Computed values

r2SCAN+SOC + Boltzmann transport with a constant mean free path run on LaTe2 (space group Pma2), r2SCAN structure, axes b < a < c (remark: the same calculation in r2SCAN missed its lab check; without dispersion, so weakly bound layers or chains may lie too far apart; its Fermi surface is small, so slight doping could change this greatly; so anisotropic that a polycrystal's value can lie far from the mean) finished: Hall carrier concentration n_H at 295 K (from the magnitude of the mean R_H) = 0.0200 ×10²² cm⁻³, 295 K Hall mobility per nm of MFP = 7.23 cm²/(V s)
ωB97M-V//ωB97X-D3(BJ) run on gas-phase dissociative electron attachment e⁻ + GeMe2Et → GeMe2⁻ + C2H5 (remark: not checked against measurements) finished: thermochemical threshold E_th(0 K) = 1.37 eV
r2SCAN+rVV10 run on bare Ru(0001), reaction HfCl4 → HfCl3* + Cl* at a full inhibitor layer of trimethoxy(propyl)silane (bound by Si(nPr)(OMe)3 → SiC6H15O3* + ½ H2; 1.9 per nm²), 1.57 nm² cell (remark: not checked against measurements; the inhibitors move aside, over an unknown barrier) finished: ΔE_rxn (separated reactants → adsorbed products) = -2.17 eV
RPBE//rev-vdW-DF2 run on Al(CH₃)₂(ads) → Al(CH₃)(ads) + CH₃(ads) on mixed-terminated (Al/Sc) Al₃Sc(111) (remark: this method puts whole depositions too far uphill) finished: ΔE_rxn (species adsorbed separately) = 0.09 eV
PBEsol + Boltzmann transport with a constant mean free path run on Zr2Sb (space group I4/mmm), r2SCAN structure (remark: the same calculation in r2SCAN missed its lab check; so anisotropic that a polycrystal's value can lie far from the mean) finished: Hall carrier concentration n_H at 295 K (from the magnitude of the mean R_H) = 2.36 ×10²² cm⁻³, 295 K Hall mobility per nm of MFP = 1.70 cm²/(V s)
HSE06 run on Te substitutional at the Se site of freestanding single-layer 2H-MoSe₂ (remark: not checked against measurements) finished: neutral formation energy referenced to solid Te and solid Se = 0.71 eV
r²SCAN run on interstitially incorporated Rh in amorphous W₅₀Si₂₀N₃₀, relaxed from the largest voids, mean over sites (remark: this method missed its lab check; a learned potential made the glass; single hops understate the barrier to diffusion) finished: single-hop diffusion barrier, easiest hop = 1.42 eV, solution energy at the saddle point of the lowest-barrier hop, relative to bulk Rh = 1.53 eV
optB88-vdW//rev-vdW-DF2 run on CH₃C(CH)CH on Si-terminated Mo₃Si(110) (remark: the same calculation in rev-vdW-DF2 missed its lab check) finished: formation energy (reference species: CH₄(g), H₂(g)) = 3.19 eV
r2SCAN+rVV10 run on hydroxylated monoclinic ZrO₂(-111) with 4.5 bridging OH nm⁻², reaction OH* + EtOH → OEt* + H2O (EtOH = ethanol), 1.33 nm² cell finished: length of the Zr-O bond created by the reaction, measured in the product = 2.00 Å
transition-state theory on r2SCAN+rVV10 (no better than guessing on published processes) run on bare Cu(111) versus amorphous Si3N4 with 4.3 NH2 and 4.3 NH per nm², initial uptake of tetrakis(tert-butoxo)hafnium after the inhibitor aniline (100 Pa; a layer with a one-molecule gap in each cell wherever it stays), precursor at 10 Pa (remark: this method missed its lab check on sticking probabilities; first steps on ideal surfaces, not a film's selectivity; one patch of a glass that a learned potential made; the limits are for a further step that takes 1 s or no time; the slab has a lower form; this approach missed its lab check on selectivity; uptake on Cu(111) is rough) finished: lower bound on log10(r_uptake on Cu(111) / r_uptake on Si₃N₄) at 350 °C = -1.1, log10(uptake rate on Cu(111) / uptake rate on Si₃N₄) at 350 °C, upper limit = 2.6
GGA-PBEsol run on hexagonal hafnium diboride, r2SCAN structure finished: ρλ along the a axis at constant λ = 21.3 ×10⁻¹⁶ Ω m², ρ₀λ product along c (constant mean free path approximation) = 23.8 ×10⁻¹⁶ Ω m², ρλ (constant λ, from direction-averaged σ) = 22.1 ×10⁻¹⁶ Ω m²
LAK on r2SCAN geometries run on amorphous Ga-Zn-O with Ga:Zn = 2:1, Ga atom (bonded to 4 O and 1 H; to 5 O without the defect; 1.87 Å from the defect) at an O vacancy holding one H (charge +1; as H on metal; the missing O was bonded to 3 Ga; nearest metals Ga at 1.8 Å, Ga at 2.0 Å, Ga at 2.3 Å, Ga at 3.3 Å and Zn at 3.4 Å) (remark: such values missed their lab check; a learned potential made the glass) finished: nuclear quadrupole coupling constant C_Q of ⁷¹Ga = 23.3 MHz
rev-vdW-DF2 run on NHN on N/Ti-terminated TiN(100) finished: shortest interfacial N–Ti bond, adsorbate N to surface Ti = 1.97 Å, N–N bond length in the adsorbate = 1.27 Å, intramolecular N–H bond length of the adsorbed species = 1.04 Å
transition-state theory on optB88-vdW//r2SCAN+rVV10 (no better than guessing on published processes) run on clean TiN(100) vs. amorphous Si₃N₄ (4.3 NH₂/nm², 4.3 NH/nm²), initial uptake of (1-ethyl-1,4-cyclohexadiene)(ethylbenzene)ruthenium after the inhibitor pyridine (100 Pa; a full layer wherever it stays), precursor at 10 Pa (remark: r2SCAN+rVV10 missed its lab check on sticking probabilities; first steps on ideal surfaces, not a film's selectivity; one patch of a glass that a learned potential made; the limits are for a further step that takes 1 s or no time; the slab has a lower form; this approach missed its lab check on selectivity; uptake on Si3N4 is rough; uptake on TiN(100) may be too low) finished: lower limit of log10(uptake rate on TiN(100) / uptake rate on Si₃N₄) at 150 °C = -58.1, lower limit of log10(uptake rate on TiN(100) / uptake rate on Si₃N₄) at 250 °C = -46.7, lower limit of log10(uptake rate on TiN(100) / uptake rate on Si₃N₄) at 350 °C = -39.0, upper estimate of the log10 relative uptake rate, TiN (100) versus Si₃N₄, at 150 °C = -51.5, upper estimate of the log10 relative uptake rate, TiN (100) versus Si₃N₄, at 250 °C = -42.9, upper estimate of the log10 relative uptake rate, TiN (100) versus Si₃N₄, at 350 °C = -36.9
HSE06+rVV10 on r2SCAN+rVV10 geometries run on one Pt atom on free-standing pristine graphene, at 6% biaxial tension (remark: not checked against measurements) finished: permeation barrier across the sheet, referenced to the landing site = 4.67 eV
LAK ΔSCF on r2SCAN geometries run on amorphous In-Ga-Zn oxide (In:Ga:Zn = 1:1:2), O atom (neighbours Ga at 1.87 Å (which has 4 O), Zn at 2.01 Å (4 O), Ga at 2.15 Å (5 O), In at 2.22 Å (5 O)), defect-free, quenched sample 3 (remark: not checked against measurements; a learned potential made the glass) finished: O 1s BE shift vs. mean O BE of the defect-free film = 0.40 eV